DFT results

r²SCAN run on Ni₂PdSb in Pmmn, #59 finished: hyperbolic bandwidth = 0.00 eV, average interband contribution to Im(ε) in the 800–2500 nm range = 21
r²SCAN run on Zn3Ga4Al2 in P3m1 finished: hyperbolic bandwidth = 0.00 eV, average interband contribution to Im(ε) in the 800–2500 nm range = 105
r²SCAN run on ordered Hf₀.₅Ti₂.₅Zn₂ in P4/mmm, #123 finished: hyperbolic bandwidth = 0.00 eV, average interband contribution to Im(ε) in the 800–2500 nm range = 37
r²SCAN run on Y2Al3 in Immm finished: hyperbolic bandwidth = 0.00 eV, average interband contribution to Im(ε) in the 800–2500 nm range = 23